First-principles data

r2SCAN+rVV10 gives the reaction O-H* + Ti(NEtMe)4 → O-Ti(NEtMe)3* + HNEtMe (first ligand exchange) on α-cristobalite SiO2(101) with 4.9 single silanols per nm² (1.63 nm² cell) a zero-point correction to the adsorption energy before reaction of -0.01 eV and a zero-point correction to the reaction energy (from the separated reactants to the separated products) of 0.03 eV.